Calculated properties

SiClN(C(CH3)(NCH3))(CH3)_ad → SiN(C(CH3)(NCH3))(CH3)_ad + Cl_ad on CoSi2(111) (Si termination) was studied in optB88-vdW//rev-vdW-DF2 (remark: the same calculation in rev-vdW-DF2 missed its lab check), where its activation barrier from the adsorbed reactant equals 1.34 eV.
Within r2SCAN+rVV10//rev-vdW-DF2, *CH3C(O)2CHC(CH2)O → *CH3C(O)2CHC(CH)O + *H over Ru(10-11) (remark: the same calculation in rev-vdW-DF2 missed its lab check) is found to have an activation barrier from the adsorbed reactant of 0.88 eV.
the reaction MoOI3* → MoI3* + O* on Mo(110) was studied in RPBE//rev-vdW-DF2 (remark: further bonds break past the saddle), where its activation barrier from the adsorbed reactant equals 0.02 eV.
Within RPBE//rev-vdW-DF2, the reaction Ir(cyclo[C(CH2)CHCHCHCH])* → Ir* + cyclo[C(CH2)CHCHCHCH]* on Ir(111) is found to have an activation barrier from the adsorbed reactant of 1.66 eV.
the H2_ad → 2 H_ad step on the Si-terminated (112) slab of tetragonal MoSi2 was studied in optB88-vdW//rev-vdW-DF2 (remark: the same calculation in rev-vdW-DF2 missed its lab check), where its activation barrier from the adsorbed reactant equals 0.76 eV and its energy of the transition state relative to the gas-phase reactant equals 0.69 eV.
the decomposition step of surface-bound cyclic C(CH2)CHCHCHCH to cyclic C(CH)CHCHCHCH plus adsorbed H on Rh(211) was studied in optB88-vdW//rev-vdW-DF2 (remark: the same calculation in rev-vdW-DF2 missed its lab check), where its activation barrier from the adsorbed reactant equals 0.87 eV and its energy of the transition state relative to the gas-phase reactant equals -2.71 eV.
CH3C* dissociation into CH3* and C* on the Al/Co-terminated CoAl(110) surface was studied in r2SCAN+rVV10//rev-vdW-DF2 (remark: the same calculation in rev-vdW-DF2 missed its lab check; the slab's lower magnetic state isn't used), where its activation barrier from the adsorbed reactant equals 1.61 eV.
loss of one H atom from adsorbed SiHI to the surface, forming SiI* and H*, on Si-terminated Mo3Si(110) was studied in rev-vdW-DF2 (remark: this method missed its lab check; the top lies below the separated reactants or products), where its activation barrier from the adsorbed reactant equals 0.23 eV.
the cleavage of adsorbed SiCl3OCH(CH2N(CH3)2)(CH3) into surface-bound 1-dimethylamino-2-propoxide and SiCl3 on the nickel-terminated (100) face of delta-Ni2Si (axes chosen so that b < a < c) (dmap: 1-dimethylamino-2-propoxide) was studied in r2SCAN+rVV10//rev-vdW-DF2 (remark: the same calculation in rev-vdW-DF2 missed its lab check; it probably has a faster way to split; DFT didn't follow the whole path), where its activation barrier from the adsorbed reactant equals 0.91 eV and its energy of the transition state relative to the gas-phase reactant equals -1.09 eV.
Within optB88-vdW//rev-vdW-DF2, the reaction C2H6* → 2 CH3* on Al-terminated Al3Ta(110) (remark: the same calculation in rev-vdW-DF2 missed its lab check) is found to have an activation barrier from the adsorbed reactant of 2.59 eV and an energy of the transition state relative to the gas-phase reactant of 2.33 eV.
the reaction AlBrI* → AlI* + Br* on Al-terminated γ-TiAl(110) was studied in RPBE//rev-vdW-DF2, where its activation barrier from the adsorbed reactant equals 0.30 eV.
Within optB88-vdW//rev-vdW-DF2, the dissociation of adsorbed SiBrCl into adsorbed SiBr and Cl on Si/Ti-terminated C54 TiSi2(131) (a < b < c setting) (remark: the same calculation in rev-vdW-DF2 missed its lab check; the top lies below the separated reactants or products) is found to have an activation barrier from the adsorbed reactant of 0.01 eV.
*CHCHC(CHC)CHC → *CCHC(CHC)CHC + *H over Co(0001) was studied in r2SCAN+rVV10//rev-vdW-DF2 (remark: the same calculation in rev-vdW-DF2 missed its lab check; its magnetic state may differ from rev-vdW-DF2's), where its activation barrier from the adsorbed reactant equals 0.75 eV.
*AlI3 → *AlI2 + *I over Cu(111) was studied in RPBE//rev-vdW-DF2 (remark: it probably has a faster way to split), where its activation barrier from the adsorbed reactant equals 0.10 eV and its energy of the transition state relative to the gas-phase reactant equals -0.85 eV.
Within RPBE//rev-vdW-DF2, the reaction CH3NCH* → CH3N* + CH* on Al/Rh-terminated RhAl(110) is found to have an activation barrier from the adsorbed reactant of 1.64 eV.
Within rev-vdW-DF2, CH2CHCH* → C2H2* + CH2* on Si-terminated NiSi2(111) (remark: this method missed its lab check) is found to have an activation barrier from the adsorbed reactant of 1.98 eV.